Simulation summary

* hexagonal Pt$_{2}$Si$_{3}$ in P6$_{3}$/mmc, at p = 8 GPa: LDA DOS within ~0.2 eV of E$_{F}$ 0.266 states/eV per atom
* TlMnF3 in Pm-3m: mBJ CBM effective mass 0.54 m_e
* D019 Fe3Ga in P63/mmc: LDA DOS within ~0.2 eV of E$_{F}$ 0.886 states/eV per atom, spin polarization P close to the Fermi level 24.00 %, maximum atom-resolved spin moment 1.985 μ_B [lab value: Fe3Ga (Fm-3m): ordered moment 2.18 μB (for Fe, 298 K, site D)]
* monoclinic C$_{22}$F$_{14}$ in P2$_{1}$/c, -1% equibiaxial strain in (010): rVV10 directionally averaged hole effective mass (harmonic mean) 2.267 m_e, strain energy 0.224 meV atom⁻¹, mean in-plane normal stress in the tension-positive convention -0.313 GPa
* α-PbO, sheared by +6.75% between the [100] and [001] axes: HISS (remark: doubtful) directionally averaged hole effective mass (harmonic mean) 2.588 m_e
* trigonal Hf$_{3}$Pt$_{2}$NiSi$_{3}$ in P3m1: PBEsol CBM effective mass 1.02 m_e
* BeSiSb2 in Amm2: revTPSS enthalpy of formation 0.2 eV per atom
* Fe3InSn2 in P6/mmm: AM05+SOC (remark: not the ground state) computed E$_{g}$ 0.0 eV